{"formula": "ZnSiSe", "sg": "P3m1, no. 156", "xc": "PET-MAD-S 1.6 (machine-learned potential)", "volume per atom [Å3/atom]": 18.2}
{"formula": "CrBrI2", "sg": "Cmcm, no. 63", "xc": "DFT-r2SCAN", "remark": "not the ground state; doubtful: it includes the strain energy of another functional's geometry", "formation energy per atom [eV atom⁻¹]": -0.92}
{"formula": "Li8WSe3O16", "sg": "P2", "xc": "mBJ", "effective mass of electrons [mₑ]": 2.55}
{"formula": "Nb3W4Mo", "sg": "P4/mmm", "xc": "DFT-r2SCAN", "a-axis length [Å]": 3.210, "lattice constant c [Å]": 12.88, "density [g/cm³]": 13.89, "average distance from each atom to its closest neighbor [Å]": 2.772, "shortest Mo nearest-neighbour distance [Å]": 2.751, "distance from Mo to its farthest first-shell neighbor [Å]": 2.751}
{"formula": "TiHf2SiO8", "sg": "P2/m, no. 10", "case": "at 6 GPa", "xc": "rev-vdW-DF2", "remark": "doubtful", "effective mass of electrons [mₑ]": 1.32}
{"formula": "VZr2Hf3N6", "sg": "P3m1, no. 156", "xc": "DFT-PBEsol", "C33 [GPa]": 559.6, "C44 [GPa]": 107.5, "Voigt-Reuss-Hill Poisson ratio ν_VRH": 0.273, "speed of sound (longitudinal, polycrystalline) [km/s]": 6.641, "S-wave velocity of the polycrystalline material [km/s]": 3.709, "Debye temperature from elastic constants [K]": 551.7}
{"formula": "Ti2TaFe", "sg": "P4/mmm", "xc": "DFT-HSE06", "electronic density of states near the Fermi level (within about 0.2 eV) [states/eV per atom]": 0.481, "average Fermi velocity [10⁵ m/s]": 5.030}
{"formula": "MgPdO3", "sg": "P63/mmc", "xc": "MGGAC", "hole effective mass m_h* harmonically averaged over directions [mₑ]": 2.158}
{"formula": "Ga3Fe", "sg": "P42/mnm, no. 136", "case": "+4.5% shear strain between [100] and [001]", "xc": "DFT-r2SCAN", "remark": "doubtful", "hole effective mass m_h* harmonically averaged over directions [mₑ]": 0.940}
{"formula": "SnGaNi2Fe4", "sg": "P-4m2, no. 115", "xc": "SevenNet-l3i5 (machine-learned potential)", "remark": "doubtful: it relaxed to a cell whose proportions differ from the given one's by over 8%", "formation energy per atom [eV atom⁻¹]": -0.12}
{"formula": "Ta3NaRb2O9", "sg": "P-3m1, no. 164", "case": "on the lattice of K2NaTa3O9", "xc": "DFT-HSE06", "calculated band-gap energy [eV]": 3.54}
{"formula": "Sn2VHfS8", "sg": "P3m1, no. 156", "case": "spins ferromagnetic", "xc": "HSE06+D3(BJ)", "largest atomic spin magnetic moment [μB]": 1.145}
{"formula": "Zn3Pb2SeTe4", "sg": "I4mm, no. 107", "xc": "DFT-PBEsol", "formation energy per atom [eV atom⁻¹]": -0.16}
{"formula": "Al3GaTlO8", "sg": "Cm, no. 8", "xc": "MACE-MPA-0 (machine-learned potential)", "volume per atom [Å3/atom]": 10.8}
{"formula": "GeSiO4", "sg": "Fdd2", "case": "+3% uniaxial strain along [001]", "xc": "vdW-DF-cx", "effective mass of electrons [mₑ]": 0.56}
{"formula": "InAlAg2S2Te2", "sg": "C2, no. 5", "xc": "DFT-HSE06", "volume per atom [Å3/atom]": 27.5}
{"formula": "FeCoAl2", "sg": "P4/mmm", "case": "P4/mmm order with 67% unlike pairs", "xc": "BEEF-vdW", "magnetic moment per atom [Bohr magnetons per atom]": 0.10}
{"formula": "Sn4In3", "sg": "C2/m, no. 12", "xc": "PET-OMAD-S (machine-learned potential)", "volume per atom [Å3/atom]": 28.5}
{"formula": "Ga2CuSbSe2", "sg": "I-4m2, no. 119", "xc": "DFT-r2SCAN", "formation energy per atom [eV atom⁻¹]": -0.40}
{"formula": "Mo2Ta5", "sg": "C2/m, no. 12", "xc": "DFT-PBEsol", "Debye temperature from elastic constants [K]": 296.1}
{"formula": "Zn3Pt", "sg": "I4/mmm, no. 139", "xc": "vdW-DF-cx", "formation energy per atom [eV atom⁻¹]": -0.40}
{"formula": "CdTlKSiS4", "sg": "I222, no. 23", "xc": "DFT-r2SCAN", "hole effective mass m_h* harmonically averaged over directions [mₑ]": 1.382}
{"formula": "Ga2Cr2La", "sg": "I4/mmm, no. 139", "xc": "DFT-r2SCAN", "remark": "doubtful: it includes the strain energy of another functional's geometry", "formation energy per atom [eV atom⁻¹]": -0.25}
{"formula": "Mg2CdBN3", "sg": "P63/mmc", "xc": "DFT-r2SCAN", "volume per atom [Å3/atom]": 13.7}